Q: What does r2SCAN give for Ba substituting for K (14-fold site) in IK5O2Pd (P4/mmm, no. 123) (substitution level 1/20)?
A: The a-axis lattice constant is 5.330 angstrom, the cell length c is 9.208 angstrom, the average distance from the impurity site to the 2 nearest atoms is 2.437 angstrom and the change in cell volume per atom is 0.801 %.

Q: What does r2SCAN give for a (110)-oriented surface of Cu2O3 (Fdd2, no. 43) (14.9 Å thick layer)?
A: The mean nearest-neighbour distance is 1.813 angstrom, the vertical distance between the film's topmost and bottommost nuclei is 14.29 angstrom and the minimum nearest-neighbour distance is 1.768 angstrom.

Task: estimate the SOGGA result for AuNiY (P21/c, no. 14).
Answer: average DOS within approximately ±0.4 eV of the Fermi level 0.677 states/eV per atom

Q: What does PET-OMat-S (machine-learned potential) give for a neutral Al vacancy (site 2 of 2) in In2GaAl3Sb6 (Pmm2) (48-atom cell, from the pure elements)?
A: The formation enthalpy is 2.16 eV.

Task: estimate the LDA result for a (11-20)-oriented surface of CGaTi6 (R-3, no. 148) (7.7 Å thick layer) (remark: doubtful: it includes the strain energy of another functional's geometry).
Answer: surface energy σ 2.27 J m⁻²

Task: estimate the HSE06 result for neutral Nb on the Co site in CoNb3 (Pm-3n, no. 223) (32-atom supercell, Nb-rich conditions) (remark: doubtful: it includes the strain energy of another functional's geometry).
Answer: formation enthalpy 0.52 eV

Task: estimate the r2SCAN result for a neutral Te vacancy in Mg2Zn2Se3Te (Cm) (32-atom cell).
Answer: average outward breathing displacement of the defect's nearest neighbours -0.233 angstrom and largest displacement of a host atom 0.835 angstrom

Task: estimate the PBEsol+SOC result for As2FeU (P4/nmm, no. 129) (remark: doubtful).
Answer: average DOS within approximately ±0.2 eV of the Fermi level 1.467 states/eV per atom, highest spin magnetic moment among all atomic sites 0.085 μ_B and maximum absolute local orbital moment 0.119 μ_B

Q: What does r2SCAN give for YScIr6B (F-43m)?
A: The cell volume per atom is 14.8 Å³ per atom.

Q: What does r2SCAN+rVV10 give for Re substituting for Mo (site 2 of 2) in alpha-NiMoO4 (C2/m) (1 in 4)?
A: The net spin magnetization integrated over the cell is 7 μ_B and the highest spin magnetic moment among all atomic sites is 1.652 μ_B.

Task: estimate the HSE06 result for CdPt10SbSi2 (I4/mmm, no. 139).
Answer: formation energy from the elements -0.63 eV/atom

Q: What does PET-MAD-S 1.6 (machine-learned potential) give for Au6Cu7Mg (Amm2, no. 38)?
A: The cell volume per atom is 14.6 Å³ per atom.